DFT results

Calculations on one impact of a neutral 50 eV Ar atom on (100)-oriented Si slab with a 2×1 reconstruction and every dimer atom singly terminated by F (incident at 75° from the normal, on a line that passes 1.24 Å from F 1.5 Å above the top and 0.74 Å from F 1.5 Å above the top, slab at 0 K) with r2SCAN+rVV10 on r2SCAN geometries (remark: not checked against measurements; one trajectory, not a mean) yield a post-impact energy of the relaxed slab and all species leaving it, kinetic energy excluded, with respect to the original slab and the isolated projectile of 1.20 eV.